{"formula": "V4FeS8", "sg": "F-43m, no. 216", "xc": "WC", "remark": "doubtful: it includes the strain energy of another functional's geometry", "ΔE_f [eV per atom]": -0.96}